DFT results

Within r2SCAN meta-GGA, Y6Ru5Pd [Immm] is found to have a plasma frequency of 5.23 eV, a rms Fermi velocity of 6.30 ×10⁵ m/s, a resistivity times mean free path of 11.8 ×10⁻¹⁶ Ω m², a lowest plasma frequency of 4.81 eV, a highest plasma frequency of 5.71 eV and a resistivity times mean free path along best axis of 9.85 ×10⁻¹⁶ Ω m².

Within r2SCAN meta-GGA, GaZnON [P1] is found to have a plasma frequency of 0.43 eV, a rms Fermi velocity of 1.90 ×10⁵ m/s, a resistivity times mean free path of 587 ×10⁻¹⁶ Ω m², a lowest plasma frequency of 0.36 eV, a highest plasma frequency of 0.52 eV and a resistivity times mean free path along best axis of 377 ×10⁻¹⁶ Ω m².

Within r2SCAN meta-GGA, Al8Sc3Y [R3m] is found to have a plasma frequency of 3.71 eV, a rms Fermi velocity of 4.16 ×10⁵ m/s, a resistivity times mean free path of 16.0 ×10⁻¹⁶ Ω m², a lowest plasma frequency of 3.59 eV, a highest plasma frequency of 3.76 eV and a resistivity times mean free path along best axis of 15.5 ×10⁻¹⁶ Ω m².

Within r2SCAN meta-GGA, Ti2Rh2In [P4/mbm] is found to have a plasma frequency of 3.67 eV, a rms Fermi velocity of 3.23 ×10⁵ m/s, a resistivity times mean free path of 13.4 ×10⁻¹⁶ Ω m², a lowest plasma frequency of 3.47 eV, a highest plasma frequency of 4.02 eV and a resistivity times mean free path along best axis of 12.7 ×10⁻¹⁶ Ω m².

Within r2SCAN meta-GGA, CoLa2Ge [P21/m] is found to have a plasma frequency of 2.14 eV, a rms Fermi velocity of 2.51 ×10⁵ m/s, a resistivity times mean free path of 28.7 ×10⁻¹⁶ Ω m², a lowest plasma frequency of 1.41 eV, a highest plasma frequency of 2.74 eV and a resistivity times mean free path along best axis of 17.7 ×10⁻¹⁶ Ω m².

Within r2SCAN meta-GGA, Al2GaIr3 [P4/mmm] is found to have a plasma frequency of 4.23 eV, a rms Fermi velocity of 6.61 ×10⁵ m/s and a resistivity times mean free path of 22.8 ×10⁻¹⁶ Ω m².

Within r²SCAN+U, RhNi2Cu3O6 [C2/m] is found to have a plasma frequency of 1.98 eV, a rms Fermi velocity of 2.01 ×10⁵ m/s, a resistivity times mean free path of 27.0 ×10⁻¹⁶ Ω m², a lowest plasma frequency of 1.76 eV, a highest plasma frequency of 2.16 eV and a resistivity times mean free path along best axis of 23.6 ×10⁻¹⁶ Ω m².

Zn2Au2Y3Si4 [Immm] was studied in r2SCAN meta-GGA, where its plasma frequency equals 4.01 eV, its rms Fermi velocity equals 6.19 ×10⁵ m/s, its resistivity times mean free path equals 20.0 ×10⁻¹⁶ Ω m², its lowest plasma frequency equals 3.76 eV, its highest plasma frequency equals 4.28 eV and its resistivity times mean free path along best axis equals 17.8 ×10⁻¹⁶ Ω m².

Pt3MgSr2Sb4 [P-4m2] was studied in r2SCAN meta-GGA, where its plasma frequency equals 3.73 eV, its rms Fermi velocity equals 6.93 ×10⁵ m/s, its resistivity times mean free path equals 25.3 ×10⁻¹⁶ Ω m², its lowest plasma frequency equals 2.65 eV, its highest plasma frequency equals 4.17 eV and its resistivity times mean free path along best axis equals 20.6 ×10⁻¹⁶ Ω m².

Pd2Co2Zr7 [Imm2] was studied in r2SCAN meta-GGA, where its plasma frequency equals 2.29 eV, its rms Fermi velocity equals 2.09 ×10⁵ m/s, its resistivity times mean free path equals 21.8 ×10⁻¹⁶ Ω m², its lowest plasma frequency equals 1.58 eV, its highest plasma frequency equals 3.27 eV and its resistivity times mean free path along best axis equals 12.0 ×10⁻¹⁶ Ω m².

ZnIrLa2 [Amm2] was studied in r2SCAN meta-GGA, where its plasma frequency equals 3.59 eV, its rms Fermi velocity equals 4.32 ×10⁵ m/s, its resistivity times mean free path equals 17.4 ×10⁻¹⁶ Ω m², its lowest plasma frequency equals 3.14 eV, its highest plasma frequency equals 3.84 eV and its resistivity times mean free path along best axis equals 15.5 ×10⁻¹⁶ Ω m².

AlRh5Ti4 [P4/mmm] was studied in r2SCAN meta-GGA, where its plasma frequency equals 4.26 eV, its rms Fermi velocity equals 3.15 ×10⁵ m/s, its resistivity times mean free path equals 9.62 ×10⁻¹⁶ Ω m², its lowest plasma frequency equals 3.93 eV, its highest plasma frequency equals 4.86 eV and its resistivity times mean free path along best axis equals 8.61 ×10⁻¹⁶ Ω m².